* adsorbate-free Rh(111), surface Rh atom (bonded to 9 Rh, and to Ga of the adsorbate; level with the adsorbate-free surface's top heavy atom; one of 2 alike) beside reacted GaMe3 (split into CH3Ga (on Rh) and 2 × CH3 (on Rh)), at a coverage of 1.01/nm²: PBEsol ΔSCF on r²SCAN+rVV10 geometries (remark: its lab check passed, but had no case like this; other products may be lower) Fermi-referenced Rh 3d5/2 XPS binding energy calibrated to a single measured peak 306.78 eV, Rh 3d5/2 binding energy shift relative to the substrate peak -0.43 eV
* isolated Na⁰–Si⁰ atom pair, energies in the center-of-mass system, classical scattering by the repulsive branch of the lowest state identified: scalar-relativistic r²SCAN (remark: not checked against measurements) diffusion cross section at 100 eV 2.35 Å², diffusion cross section at 300 eV 1.33 Å², diffusion cross section at 1000 eV 0.560 Å², diffusion cross section at 3000 eV 0.222 Å²
* ZrO2:Ca (3.12 cat%) in the monoclinic P21/c phase with compensating V_O on 1.56% of sites, film constrained in plane to the (001) net of the polar phase, biaxially strained by -3%, own lowest-energy orientation, alloy modeled by one Zr31CaO63 SQS: r²SCAN+rVV10 density (ρ) 5.959 g cm⁻³, effective polar phonon wavenumber 372 cm⁻¹
* amorphous InGaZnO4, Ga atom (bonded to 4 O at 1.84 to 1.88 Å), defect-free, melt-quenched sample 3: HSE06 on r²SCAN geometries (remark: such values missed their lab check; a learned potential made the glass) ⁷¹Ga quadrupole coupling constant (C_Q) -15.4 MHz
* [SbF2(OH)2]⁻ dissolved in water, see-saw coordination, S = 0 state: ωB97M-V/SMD//B3LYP-D4 with no outer waters HOMO energy -9.405 eV, ε_LUMO (orbital may be diffuse) 1.109 eV, gas-to-solution transfer energy (continuum solvent model) -272.0 kJ/mol, dipole moment in the center-of-mass frame 4.32 D
* tetragonal Hf0.5Zr0.5O2 (P42/nmc), film constrained in plane to the (111) net of the polar phase, biaxially strained by -1%, own lowest-energy orientation, alloy modeled by one Hf16Zr16O64 SQS: DFT (PBEsol) (remark: not checked against measurements) pseudocubic short-axis length 5.044 angstrom, median of the three pseudocubic lattice parameters 5.046 angstrom, largest pseudocubic lattice parameter 5.176 angstrom
* clean NiAl(110) surface, S atom (bonded to 2 H, and to Ni of the surface) of intact adsorbed H2S, at a coverage of 1.08/nm²: r²SCAN+rVV10 S–H bond length 1.35 angstrom, d(S–Ni_surf) 2.26 angstrom, vertical offset Δz from the highest non-H atom of the pre-adsorption surface 2.3 angstrom
* B4 zinc oxide, nitrogen substituting for oxygen complexed with nitrogen substituting for oxygen, charge-state-specific ground-state geometry: r2SCAN meta-GGA (remark: the pair may not be bound; its two charges lie on unlike sites or axes; one charge would lose its carrier to a band; not checked against measurements) trap level E_t − E_v (−/2−) 1.55 eV, pressure coefficient of ε(-1/-2) − E_V 8 meV/GPa, shift per unit pressure of the (-1/-2) trap depth measured from the conduction band edge, E_C − E_T 2 meV/GPa
* p(2×2) asymmetric-dimer reconstruction of clean Si(100), surface Si atom (bonded to H and 3 Si; 0.3 Å below the adsorbate-free surface's top heavy atom) beside reacted EtSH (split into C2H5S (on Si) and H (on Si)), at a coverage of 0.85/nm²: r²SCAN on r²SCAN+rVV10 geometries (remark: other products may be lower) Bader charge on Si in the ground state 0.68 e, Q_Bader of Si (final state, incl. core-hole charge) -0.70 e
* gas-phase reaction SbH2(OH) → SbH + H2O: transition-state theory on r²SCAN-D4//PBE0-D3(BJ) (remark: not checked against measurements; the products need a change of spin) log10 of the high-pressure-limit rate constant in s⁻¹ at 200 °C -7.8, log10 of the high-pressure-limit rate constant in s⁻¹ at 300 °C -4.1, log10 of the high-pressure-limit rate constant in s⁻¹ at 400 °C -1.5
* single Mo adatom on Cu(111) with Ag in a quarter of its top layer: transition-state theory on RPBE with r²SCAN+rVV10's prefactor (remark: not checked against measurements; the added element's arrangement is assumed) hopping rate per path in the easiest direction at 25 °C 3.7e+06 s⁻¹, hopping rate per path in the easiest direction at 100 °C 5.3e+07 s⁻¹, hopping rate per path in the easiest direction at 250 °C 1.1e+09 s⁻¹, hopping rate per path in the easiest direction at 400 °C 6e+09 s⁻¹
* the reaction Al(CH3CH(CH2)CH3)2* → Al(CH3CH(CH2)CH3)* + CH3CH(CH2)CH3* on Al-terminated Al3Ta(110): harmonic transition-state theory on RPBE//rev-vdW-DF2 (remark: only an estimate, as no saddle converged) log₁₀ of the forward rate constant k_f (s⁻¹) at 200 °C 13.0, log₁₀ of the forward rate constant k_f (s⁻¹) at 300 °C 13.0, log₁₀ of the forward rate constant k_f (s⁻¹) at 400 °C 12.9, base-10 logarithm of the per-site reverse rate constant in s⁻¹ at 300 °C and unit coverages 12.1
* the aqueous cleavage of the Si-N bond of Si(NHSiH3)2(OH)-NHSiH3 (a cluster model of silicon nitride) by NH2OH (by its O), 3 further explicit waters, etchant at 1 mol/L, an alternative to the lowest path found, associative path: ωB97M-V/SMD//B3LYP-D4 (remark: this method missed its lab check; ωB97M-V's Si-N barriers are far below those from measured etch rates) activation free energy at 25 °C (largest rise from the reactants or any earlier minimum) 68.8 kJ/mol
* amorphous SiO2 with a methylated surface, used as a model of SiOCH, having 2.8 Si-CH3 and 1.4 OH per square nanometer, reaction C-H* + RuO4 → C-(RuO4·H)* at a full inhibitor layer of octylphosphonic acid (bound by OctPO3H2 + OH* → PC8H18O3* + H2O; 0.7 per nm²), 1.45 nm² periodic slab model: optB88-vdW//r²SCAN+rVV10 (remark: not checked against measurements; an unconfirmed saddle; one patch of a glass that a learned potential made; the slab may have a lower form) transition-state level, with the zero of energy at the separated reactants 0.70 eV, activation energy E_a referenced to the adsorbed state 1.18 eV, transition-state energy difference between the inhibited and uninhibited surfaces (inhibited − uninhibited, each at its best site) 0.01 eV
* gas-phase dissociative electron attachment e⁻ + Mo(iPrCp)2H2 → Mo(iPrCp)2H + H⁻: r²SCAN-D4//ωB97X-D3(BJ) (remark: not checked against measurements) thermodynamic threshold (T = 0 K) 2.11 eV
* breaking of the Si-N bond by OH⁻(aq) in SiN_x modeled as the cluster Si(NHSiH3)(NH2)2-NHSiH3, 3 extra explicit H2O, [etchant] = 1 M, associative pathway: r²SCAN-D4/SMD//B3LYP-D4 (remark: this method missed its lab check; ωB97M-V's Si-N barriers are far below those from measured etch rates) activation free energy at 25 °C (largest rise from the reactants or any earlier minimum) 55.8 kJ/mol, log10 k (Eyring, per bond, k in s⁻¹, 25 °C, 1 M etchant) 3.0
* a-SiCN:H (39 at.% H, Si36N22C28H54), reaction Si-C + NH3 → Si-NH2 + H-C of one molecule with one Si-C bond, one bond chosen as representative, 1.9 Å long, coordination 1 N + 3 C at the attacked Si and 1 H + 3 Si at the leaving C, angles to the bond at that C 104°, 110°, 121°: PBE0-D3(BJ) on r²SCAN+rVV10 geometries (remark: not checked against measurements; the glass is a bond-switching model) pre-reactive complex energy relative to the separated reactants (free molecule and empty glass) 0.07 eV
* tetragonal P42/nmc ZrO2 with Nd substituting 18.8% of the cation sites and charge-compensating vacancies on 4.69% of the O sites, no applied stress, one SQS realization with cell contents Zr26Nd6O61: DFT (PBEsol) (remark: not checked against measurements; the tetragonal cell is distorted, and is tetragonal only on average; nearer to cubic than to tetragonal; 4f levels left out) calculated bandgap (counting any defect levels) 3.62 eV
* Ge(111) surface covered with adsorbed chlorine, reaction SiH3(g) + Cl* → SiH3Cl(g) (abstraction by a radical) at a surface Ge atom, 1.25 nm² simulation cell: transition-state theory on RPBE//r²SCAN+rVV10 (remark: r2SCAN+rVV10 missed its lab check on barriers) log rate (base 10, s⁻¹ per free site) with the gas at 1 Torr as the initial state, at 300 °C 2.2, log rate (base 10, s⁻¹ per free site) with the gas at 1 Torr as the initial state, at 400 °C 2.5, log rate (base 10, s⁻¹ per free site) with the gas at 1 Torr as the initial state, at 500 °C 2.8
* a free-standing (001) film of 6 cation layers cut from polar orthorhombic (Pca21) HfO2, polar axis c, 1×2 cell, with 2 × (OH⁻ added on the positive face and H⁺ added on the negative face), doped with 2 In for Hf and 1 O vacancy per 52 Å² cell, dopants in the middle layers: PBEsol on r²SCAN+rVV10 geometries (remark: not checked against measurements) solution energy (taking up bixbyite In2O3 and giving off monoclinic HfO2) 0.123 eV per In
* one H2O molecule on free-standing monolayer h-BN with a triangular nine-atom hole (six B and three N) whose 9 rim atoms each carry one H: rev-vdW-DF2 on r²SCAN+rVV10 geometries (remark: r2SCAN+rVV10 missed its lab check on the few such cases measured) adsorption energy (in its physisorption well on the way in, negative if bound) -0.480 eV, energy of the local minimum inside the opening referenced to the gas-phase species -0.49 eV, adsorption energy (in its physisorption well on the way out, negative if bound) -0.400 eV
* Y3Ag3Ga8 (Immm), crystal structure from r²SCAN, cell edges a, b, c in order of increasing length: LAK ballistic-limit conductance per cross-sectional area, current crossing the (001) plane 0.239 ×10¹⁵ S/m², ballistic-limit conductance per cross-sectional area, current crossing the (100) plane 0.255 ×10¹⁵ S/m², ballistic-limit conductance per cross-sectional area, current crossing the (010) plane 0.165 ×10¹⁵ S/m², ballistic-limit conductance per cross-sectional area, current crossing the (110) plane 0.244 ×10¹⁵ S/m², ballistic-limit conductance per cross-sectional area, current crossing the (101) plane 0.252 ×10¹⁵ S/m², ballistic-limit conductance per cross-sectional area, current crossing the (011) plane 0.207 ×10¹⁵ S/m²
* O-vacancy defect in an a-Ga-Zn-O film composition of Ga:Zn = 5:1 (atomic), model 5 (174 atoms/cell): r2SCAN meta-GGA (remark: a learned potential made the glass; not checked against measurements) site-averaged energy over all O sites above the lowest-energy form found, q = +2, locally relaxed 1.89 eV, std. dev. of the energy over all O sites, charge +2, locally relaxed structures 0.83 eV
* H_i defect in amorphous Ga-Zn oxide, cation ratio Ga:Zn = 1:5, model 5 (150 atoms/cell): HSE06 + transition-state theory with r²SCAN prefactors (remark: a learned potential made the glass; the activation energy is too high, to judge by measurements) effective activation energy of defect diffusion, charge state +1, 100 to 400 °C 1.35 eV, common logarithm of the pre-exponential diffusion constant D₀ in cm² s⁻¹, charge state +1, 100 to 400 °C 0.0
* zincblende GeSi, ordered structure model: HSE06 (partly with r²SCAN force constants) + Boltzmann transport (3- and 4-phonon and isotope scattering) (remark: not checked against measurements; the real, disordered material conducts heat much less well) phonon heat conductivity at a temperature of 200 K 201 W/mK, phonon heat conductivity at a temperature of 300 K 133 W/mK, phonon heat conductivity at a temperature of 400 K 99.2 W/mK, phonon heat conductivity at a temperature of 600 K 64.3 W/mK
* wurtzite GaN (P63mc), P on N's site, charge +1, spin 1/2, about C1 symmetry, nucleus: Ga with 4 N at 1.92 to 1.97 Å, 4.98 Å from the atom with the most spin: PBEsol on HSE06 geometries (remark: the isotropic part lacks core polarization) isotropic hyperfine parameter a(⁶⁹Ga) -11.2 MHz, ⁶⁹Ga anisotropic hyperfine parameter b (A∥ = a + 2b) 3.51 MHz
* B2 ruthenium monosilicide, relaxed using the r2SCAN functional: LAK + Boltzmann transport with a constant relaxation time (remark: the same calculation in r2SCAN missed its lab check on Hall coefficients for a constant mean free path; the mean Hall coefficient's sign depends on the scattering that is assumed) 295 K ordinary Hall coeff. (low field, − for electrons, + for holes) -0.627 ×10⁻¹⁰ m³/C
* 4H-silicon carbide (P63mc), copper substituting for carbon, 4H polytype, quasi-cubic C site, charge q = 0, spin moment 3 μ_B, defect density 1 × 10²⁰ cm⁻³, orientational average: HSE06 (partly with r²SCAN force constants) + T-matrix and Boltzmann transport (remark: the same calculation in r2SCAN missed its lab check; leaves out scattering by the defect's spin or reorientation; from a small supercell, whose images affect the defect strongly) phonon heat conductivity at a temperature of 200 K 276 W/mK, phonon heat conductivity at a temperature of 400 K 133 W/mK, phonon heat conductivity at a temperature of 600 K 93.4 W/mK
* bilayer of MoSSe (Se-Mo-S from the bottom) on MoSe2 sliding from AbA BcB to AbA CaC stacking, anion positions in capital letters, lowest plane first, strained to remove the lattice mismatch: r²SCAN+rVV10 (remark: not checked against measurements) AbA CaC interlayer binding energy 21.16 meV Å⁻², energy barrier along the sliding pathway from the AbA CaC-stacked structure 14.33 meV per unit cell, area-normalised barrier to interlayer sliding from AbA CaC stacking 1.550 meV Å⁻², sliding barrier (out of AbA BcB stacking) 13.82 meV per unit cell, peak shear stress between the layers on leaving the AbA CaC registry 412 MPa
* a-InGaZnO (In:Ga:Zn = 10:1:1), O atom (neighbours Zn at 2.00 Å (which has 4 O), In at 2.09 Å (4 O), In at 2.15 Å (4 O), In at 2.64 Å (6 O); 2.75 Å from the defect) at an O vacancy (charge +1; the missing O was bonded to 4 In; nearest metals In at 2.2 Å, In at 2.3 Å, In at 2.4 Å and In at 2.7 Å): r2SCAN meta-GGA (remark: a learned potential made the glass; it may ionize in a larger cell; this form is never the stable one in HSE06) s-orbital spin population in the atom's PAW sphere 0.007 electrons, on-site p spin magnetisation within the PAW radius 0.036 electrons
* reaction Ti(N(CH3)2)N* + H* → TiN* + HN(CH3)2* on N/Ti-terminated TiN(100): optB88-vdW//rev-vdW-DF2 (remark: this method puts whole depositions too far uphill) energy change of the surface reaction, each species adsorbed on its own 0.74 eV
* Hf5Pd9P7 (Amm2), r2SCAN structure, axes a < c < b: DFT (PBEsol) ballistic-limit conductance per cross-sectional area, current crossing the (001) plane 0.146 ×10¹⁵ S/m², ballistic-limit conductance per cross-sectional area, current crossing the (100) plane 0.141 ×10¹⁵ S/m², ballistic-limit conductance per cross-sectional area, current crossing the (010) plane 0.0849 ×10¹⁵ S/m², ballistic-limit conductance per cross-sectional area, current crossing the (110) plane 0.140 ×10¹⁵ S/m², ballistic-limit conductance per cross-sectional area, current crossing the (101) plane 0.155 ×10¹⁵ S/m², ballistic-limit conductance per cross-sectional area, current crossing the (011) plane 0.145 ×10¹⁵ S/m²